First-principles data

Crystal, Space group, Case, Theory, Remark, Result
tetragonal KHF2, I4/mcm, [100] axis strained uniaxially by -0.75%, r²SCAN, doubtful, m_h* (harmonic average over directions) 4.724 m0
rhombohedral Zn4CdMgO6, R3, -, DFT-LDA, -, m_h* (harmonic average over directions) 0.510 m0
monoclinic Hf2N2O, C2/c, ε_biax = -3% in the (001) plane, GGA-PBEsol, doubtful, m_h* (harmonic average over directions) 0.674 m0
monoclinic Ag2Si2O5, P2, -, WC, doubtful, m_h* (harmonic average over directions) 3.159 m0
cubic Tl2TeI6, Fm-3m, -, vdW-DF, doubtful, m_h* (harmonic average over directions) 0.872 m0
monoclinic Ta2ScLaO8, P2, at the lattice parameters of YScTa2O8, GGA-PBEsol, doubtful, m_h* (harmonic average over directions) 1.681 m0
monoclinic ordered MoS0.25Se1.75, Pm, [100] axis strained uniaxially by +1%, rVV10, -, m_h* (harmonic average over directions) 0.936 m0; total energy per atom referenced to zero strain 0.978 meV/atom; uniaxial tensile stress (negative in compression) 1.484 GPa
Na3NbO8, I-42m, -, r²SCAN, doubtful, m_h* (harmonic average over directions) 4.845 m0
cubic Mg3PH3, Pm-3m, -, DFT-LDA, -, m_h* (harmonic average over directions) 0.700 m0
AlBN2, P3m1, at 16 GPa, mBJ, -, m_h* (harmonic average over directions) 0.931 m0
trigonal ordered GaTe0.25Se0.75, P3m1, -, r2SCAN+rVV10, -, m_h* (harmonic average over directions) 0.208 m0
rhombohedral Al3InZn2O8, R-3m, at 4 GPa, GGA-PBE, -, m_h* (harmonic average over directions) 1.868 m0